First-principles data

| Compound | Functional | Adsorbate C–O bond length [Å] | Adsorbate O–Si bond length [Å] | Adsorbate Si–Cl bond length [Å] |
|---|---|---|---|---|
| SiClOCH(CH2N(CH3)2)(CH3) at the Si-terminated NiSi2 (111) surface | rev-vdW-DF2 | 1.49 | 1.84 | 2.14 |